Computed values

* LiSbS2 [R-3m]: RPBE computed band gap 0.99 eV
* silver bismuth oxide AgBiO<sub>2</sub> [C2/c]: revPBE hole conductivity effective mass (directional harmonic mean) 0.613 mₑ
* Na<sub>2</sub>BaMgPNO<sub>8</sub> [P3], uniaxially strained by +3.6% along [11-20]: rev-vdW-DF2 effective mass of electrons 0.57 mₑ
* PdRuSi2 [P21/m]: PBE mean distance d<sub>avg</sub> of the 10 nearest atoms from the Ru site 2.655 Å
* titanium platinum sulfide TiPtS<sub>4</sub> [P2/m]: PET-OMAD-S+D3(BJ) (machine-learned potential) bulk modulus B<sub>0</sub> 56 GPa
* intermetallic Mo<sub>3</sub>Al [Fm-3m]: SevenNet-l3i5 (machine-learned potential) formation energy -0.09 eV atom⁻¹
* strontium ruthenium zinc oxide Sr<sub>6</sub>Ru<sub>2</sub>ZnO<sub>12</sub> [C2/m]: PBE cell length a 16.65 Å, cell length b 5.543 Å, unit-cell parameter c 6.977 Å, volumetric mass density 5.539 g/cm^3, ⟨d<sub>NN</sub>⟩ 2.120 Å, angle between the a and c axes of the conventional cell 113.4 deg
* indium gallium phosphide InGaP<sub>2</sub> [Amm2]: MS2 (remark: doubtful: it includes the strain energy of another functional's geometry) formation energy -0.30 eV atom⁻¹
* In3Ga3Al2N8 [P3m1]: PBE cell length a 3.323 Å, unit-cell parameter c 21.82 Å, volumetric mass density 5.728 g/cm^3, ⟨d<sub>NN</sub>⟩ 1.985 Å
* skutterudite Ru4CeP12, external pressure of 2 GPa: MACE-MPA-0 (machine-learned potential) volume per atom 15.3 Å3/atom
* InBSb<sub>2</sub> [P-4m2], biaxial ε<sub>∥</sub> = +2%, (001) plane: PBE lowest optical phonon frequency at Γ (imaginary shown as negative) 47.86 cm⁻¹
* sodium tin oxide Na<sub>4</sub>SnO<sub>4</sub> [P-1], uniaxial ε_[001] = +2%, ε<sub>⊥</sub> = 0: PBE0@PBE computed direct gap E<sub>g</sub>,dir 4.336 eV
* ZnIn<sub>6</sub>GeN<sub>8</sub> [P3m1]: GFN1-xTB (tight binding) c<sub>44</sub> 22.59 GPa
* Ti<sub>4</sub>S<sub>4</sub>SeTe<sub>3</sub> [Pm]: PBE (remark: doubtful: it includes the strain energy of another functional's geometry) formation energy -0.95 eV atom⁻¹
* tetragonal PbTiO<sub>3</sub> [P4mm], biaxial ε<sub>∥</sub> = -1.5%, (110) plane: PBEsol E<sub>strained</sub> − E<sub>unstrained</sub> 4.010 meV atom⁻¹, mean in-plane stress σ<sub>∥</sub> (positive = tensile) -3.158 GPa
* magnesium zinc oxide MgZnO<sub>2</sub> [Cm], biaxial ε<sub>∥</sub> = -0.75%, (001) plane: HSE06@PBE computed band gap 3.74 eV [measured: Mg0.5Zn0.5O (alloy): band gap = 4.5 eV (film, metastable solid solution)]
* cadmium tin selenide CdSnSe<sub>2</sub> [P4mm]: rev-vdW-DF2 volume per atom 27.2 Å3/atom
* KRbO<sub>8</sub>I<sub>2</sub> [R-3m]: PBEsol volumetric mass density 3.331 g/cm^3, ⟨d<sub>NN</sub>⟩ 1.958 Å, cell length a 6.609 Å, unit-cell parameter c 20.02 Å, mean distance d<sub>avg</sub> of the 6 nearest atoms from the Rb site 2.824 Å
* potassium thallium aluminum hydride KTlAl<sub>2</sub>H<sub>8</sub> [Cmmm]: PBEsol volumetric mass density 3.764 g/cm^3, ⟨d<sub>NN</sub>⟩ 1.893 Å, cell length a 6.835 Å, cell length b 6.842 Å, unit-cell parameter c 5.763 Å, d<sub>avg</sub> (H site to first-shell neighbours) 1.747 Å
* Sn<sub>4</sub>S<sub>2</sub>SeTe, sheet: SCAN (remark: doubtful: it relaxed to a cell whose proportions differ from the given one's by over 8%) computed direct gap E<sub>g</sub>,dir 1.424 eV
* intermetallic Mn<sub>6</sub>GaAl [Cmmm]: PBEsol first-shell Ga bond distance (max.) 2.636 Å
* B2 CdAu [Pm-3m]: AM05 average DOS within approximately ±0.2 eV of the Fermi level 0.229 states/eV per atom, mean Fermi speed 16.36 10⁵ m/s
* magnesium cadmium zinc oxide MgCdZn<sub>2</sub>O<sub>4</sub> [P3m1], P3m1 ordering, 40% unlike pairs: PBE total energy with respect to the P3m1 configuration with 20% unlike-atom pairs -3.776 meV atom⁻¹
* sodium ruthenium platinum antimonide Na<sub>4</sub>RuPtSb<sub>4</sub> [C2/m], uniaxially strained by +0.75% along [010]: BLYP average DOS within approximately ±0.2 eV of the Fermi level 0.459 states/eV per atom